a-InZnO (In:Zn = 2:1), In atom (bonded to 5 O; 3.60 Å from the defect) at an O vacancy holding two H (charge 0; as two H on metals; the missing O was bonded to 4 In; nearest metals In at 2.1 Å, In at 2.2 Å, In at 2.7 Å, In at 3.0 Å and In at 3.5 Å)
functional: HSE06 on r2SCAN geometries
remark: such values missed their lab check, which had only other elements; a learned potential made the glass; the structure isn't a minimum in HSE06
¹¹⁵In NQCC (C_Q): 380 MHz

amorphous phase of In-Ga-Zn-O with 4:1:1 cation stoichiometry, In atom (bonded to 5 O and 1 H; to 6 O without the defect; 2.00 Å from the defect) at an O vacancy holding two H (charge 0; as two H on metals; the missing O was bonded to 3 In and 1 Zn; nearest metals In at 2.1 Å, In at 2.1 Å, In at 2.1 Å, In at 3.3 Å and In at 3.8 Å)
functional: HSE06 on r2SCAN geometries
remark: such values missed their lab check, which had only other elements; a learned potential made the glass; includes a lasting rearrangement of the glass
¹¹⁵In NQCC (C_Q): -124 MHz

a-InGaO (In:Ga = 3:1), In atom (bonded to 5 O at 2.06 to 2.28 Å), defect-free, quenched sample 3
functional: LAK on r2SCAN geometries
remark: such values missed their lab check, which had only other elements; a learned potential made the glass
¹¹⁵In NQCC (C_Q): -232 MHz

amorphous InGaZnO4 (cooled at 270 K/ps), In atom (neighbours O at 2.10, 2.11, 2.12, 2.12 and 2.29 Å; nearest metal Ga at 3.33 Å; 2.24 Å from the defect) at an O vacancy (charge +2; the missing O was bonded to 3 In and 1 Ga; nearest metals In at 2.0 Å, In at 2.2 Å, Ga at 2.8 Å, In at 2.8 Å and In at 3.5 Å)
functional: LAK on r2SCAN geometries
remark: such values missed their lab check, which had only other elements; a learned potential made the glass; the structure isn't a minimum in HSE06; includes a lasting rearrangement of the glass
¹¹⁵In NQCC (C_Q): 171 MHz
EFG asymmetry parameter η: 0.87

amorphous phase of In-Ga-Zn-O with 5:1:3 cation stoichiometry, In atom (bonded to 5 O at 2.04 to 2.16 Å), defect-free, quenched sample 2
functional: HSE06 on r2SCAN geometries
remark: such values missed their lab check, which had only other elements; a learned potential made the glass
¹¹⁵In NQCC (C_Q): 136 MHz

amorphous-phase In2O3, In atom (bonded to 5 O at 2.07 to 2.26 Å), defect-free, quenched sample 1
functional: LAK on r2SCAN geometries
remark: such values missed their lab check, which had only other elements; a learned potential made the glass
¹¹⁵In NQCC (C_Q): 172 MHz

amorphous In-Ga-Zn oxide (In:Ga:Zn = 4:2:3), In atom (with a share of the trapped electrons; neighbours O at 2.10, 2.13 and 2.23 Å; nearest metal Zn at 2.61 Å; 4.19 Å from the defect) at an O vacancy holding one H (charge -1; as H on metal; the missing O was bonded to 3 In and 1 Zn; nearest metals In at 2.2 Å, In at 2.2 Å, Zn at 2.3 Å, In at 2.3 Å and Ga at 3.2 Å)
functional: r2SCAN
remark: such values missed their lab check, which had only other elements; a learned potential made the glass; it may ionize in a larger cell; metals trap two of the electrons, and in HSE06 such forms are almost never as stable as charge +1
¹¹⁵In NQCC (C_Q): -244 MHz
EFG asymmetry parameter η: 0.81

a-InZnO (In:Zn = 1:1), In atom (with a share of the trapped electrons; neighbours O at 2.21, 2.27, 2.36 and 2.41 Å; nearest metal Zn at 2.82 Å; 1.48 Å from the defect) at an O vacancy (charge 0; the missing O was bonded to 1 In and 3 Zn; nearest metals In at 1.5 Å, Zn at 1.7 Å, Zn at 2.4 Å, Zn at 2.4 Å and In at 3.4 Å)
functional: r2SCAN
remark: such values missed their lab check, which had only other elements; a learned potential made the glass
¹¹⁵In NQCC (C_Q): -199 MHz
EFG asymmetry parameter η: 0.37

a-InGaO (In:Ga = 1:1), In atom (bonded to 5 O and 1 H; to 6 O without the defect; 2.01 Å from the defect) at an O vacancy holding two H (charge +2; as one H on metal and a hydroxyl; the missing O was bonded to 1 In and 2 Ga; nearest metals Ga at 1.6 Å, In at 2.1 Å, Ga at 2.7 Å, Ga at 3.0 Å and In at 3.2 Å)
functional: HSE06 on r2SCAN geometries
remark: such values missed their lab check, which had only other elements; a learned potential made the glass
¹¹⁵In NQCC (C_Q): 211 MHz

a-InZnO (In:Zn = 1:3), In atom (with a share of the trapped electrons; neighbours O at 2.13, 2.24 and 2.26 Å; nearest metal Zn at 2.66 Å; 2.48 Å from the defect) at interstitial H (charge -1; as a hydroxyl; nearest metals Zn at 2.4 Å, Zn at 2.4 Å, In at 2.5 Å, In at 2.6 Å and Zn at 3.4 Å)
functional: HSE06 on r2SCAN geometries
remark: such values missed their lab check, which had only other elements; a learned potential made the glass; it may ionize in a larger cell; metals trap two of the electrons, and in HSE06 such forms are almost never as stable as charge +1
¹¹⁵In NQCC (C_Q): -282 MHz
EFG asymmetry parameter η: 0.60

amorphous In-Ga-Zn oxide (In:Ga:Zn = 2:1:1), In atom (bonded to 6 O; 3.92 Å from the defect) at an O vacancy holding one H (charge +1; as H on metal; the missing O was bonded to 2 In and 2 Zn; nearest metals Zn at 2.0 Å, In at 2.2 Å, In at 2.2 Å, Zn at 2.5 Å and Zn at 3.5 Å)
functional: HSE06 on r2SCAN geometries
remark: such values missed their lab check, which had only other elements; a learned potential made the glass
¹¹⁵In NQCC (C_Q): -255 MHz

amorphous phase of In-Ga-Zn-O with 1:1:2 cation stoichiometry, In atom (bonded to 5 O and 1 H; to 6 O without the defect; 1.99 Å from the defect) at an O vacancy holding one H (charge +1; as H on metal; the missing O was bonded to 2 In and 2 Zn; nearest metals Zn at 1.8 Å, In at 2.1 Å, In at 2.3 Å, Zn at 2.5 Å and In at 3.1 Å)
functional: HSE06 on r2SCAN geometries
remark: such values missed their lab check, which had only other elements; a learned potential made the glass; the sign means little, as η is near 1
¹¹⁵In NQCC (C_Q): -145 MHz

amorphous In-Zn oxide (In:Zn = 5:1), In atom (bonded to 6 O; 3.24 Å from the defect) at an O vacancy (charge +2; the missing O was bonded to 3 In; nearest metals In at 2.0 Å, In at 2.3 Å, In at 2.7 Å, In at 3.2 Å and In at 3.3 Å)
functional: r2SCAN
remark: such values missed their lab check, which had only other elements; a learned potential made the glass
¹¹⁵In NQCC (C_Q): 307 MHz
EFG asymmetry parameter η: 0.40

amorphous phase of In-Ga-Zn-O with 3:1:2 cation stoichiometry, In atom (bonded to 5 O; to 6 O without the defect; 3.77 Å from the defect) at interstitial H (charge +1; as a hydroxyl; nearest metals Zn at 2.4 Å, In at 2.5 Å, Ga at 2.6 Å, Ga at 2.9 Å and In at 2.9 Å)
functional: r2SCAN
remark: such values missed their lab check, which had only other elements; a learned potential made the glass; includes a lasting rearrangement of the glass
¹¹⁵In NQCC (C_Q): -219 MHz
EFG asymmetry parameter η: 0.58

a-InZnO (In:Zn = 1:5), In atom (bonded to 5 O; 2.80 Å from the defect) at interstitial H (charge -1; as a hydroxyl; nearest metals Zn at 2.3 Å, Zn at 2.4 Å, Zn at 2.4 Å, Zn at 2.5 Å and In at 2.8 Å)
functional: HSE06 on r2SCAN geometries
remark: such values missed their lab check, which had only other elements; a learned potential made the glass; it may ionize in a larger cell; metals trap two of the electrons, and in HSE06 such forms are almost never as stable as charge +1
¹¹⁵In NQCC (C_Q): 113 MHz

amorphous phase of In-Ga-Zn-O with 5:1:6 cation stoichiometry, In atom (bonded to 6 O at 2.15 to 2.32 Å), defect-free, quenched sample 1
functional: r2SCAN with semicore states
remark: such values missed their lab check, which had only other elements; a learned potential made the glass
¹¹⁵In NQCC (C_Q): 126 MHz